First-principles data

* Cs2RbAu3Bi2 (R-3m, No. 166): r2SCAN+rVV10 shifted to the HSE06 gap ordinary refractive index at 589 nm 4.33, RI at 589 nm (along c) 4.48
* La3NbO7 (Pnma, No. 62): r2SCAN shifted to the HSE06 gap n (E ∥ a, λ = 589 nm) 2.10, nb(589 nm) 2.16, RI at 589 nm (along c) 2.12
* K3Li2CuF8 (P-3m1, No. 164): r2SCAN shifted to the HSE06 gap ordinary refractive index at 589 nm 1.69, RI at 589 nm (along c) 1.80
* Sr3Mn2N4 (Pnna, No. 52): r2SCAN shifted to the HSE06 gap n (E ∥ a, λ = 589 nm) 2.98, nb(589 nm) 3.14, RI at 589 nm (along c) 2.56
* LiAg2SbCl6 (R3, No. 146): r2SCAN shifted to the HSE06 gap ordinary refractive index at 589 nm 2.14, RI at 589 nm (along c) 2.09
* Rb3MoF7 (Cm): r2SCAN+U shifted to the HSE06 gap n(589 nm) at 18° from the a axis 1.51, refractive index at 589 nm at 62° to the c axis 1.54, nb(589 nm) 1.54
* Ca3TeS2 (Immm, No. 71): r2SCAN+rVV10 shifted to the HSE06 gap n (E ∥ a, λ = 589 nm) 2.40, nb(589 nm) 2.37, RI at 589 nm (along c) 2.38
* C16H11ClOSe (P-1, No. 2): r2SCAN+rVV10 shifted to the HSE06 gap n(589 nm) at 36° from the a axis 1.82, refractive index at 589 nm at 45° to the c axis 1.95, real part of the refractive index at 589 nm with the electric field 34° off the b axis 2.16
* KScCr2O8 (P-3m1, No. 164): r2SCAN shifted to the HSE06 gap ordinary refractive index at 589 nm 2.06, RI at 589 nm (along c) 2.07
* Tl2HgGeTe4 (I-42m, No. 121): r2SCAN shifted to the HSE06 gap + SOC ordinary refractive index at 589 nm 3.81, RI at 589 nm (along c) 4.55
* α-CoI2 (P-3m1, No. 164): r2SCAN+U+rVV10 shifted to the HSE06 gap ordinary refractive index at 589 nm 2.46, RI at 589 nm (along c) 2.38
* Cs6US6 (R-3): r2SCAN+rVV10 shifted to the HSE06 gap ordinary refractive index at 589 nm 2.29, RI at 589 nm (along c) 2.24